Calculated properties

formula; symmetry; system; functional; energy relative to the unstrained structure [meV atom⁻¹]; mean in-plane normal stress in the tension-positive convention [GPa]
CoAl intermetallic; #198; +1.2% (111) biaxial strain; PET-OMat-S (machine-learned potential); 2.608; 2.837
LuNiFeO4 (lutetium nickel iron oxide); #160; -3% biaxial strain parallel to (0001), zero out-of-plane strain; PET-OMat-S (machine-learned potential); 27.30; -12.74
FePd3Cu3Al intermetallic; #115; +2.4% (001) biaxial strain; EAM (force field); 3.409; 1.498
Zr7C3N4; #12; -1.6% (001) biaxial strain; MACE-MPA-0 (machine-learned potential); 11.23; -9.093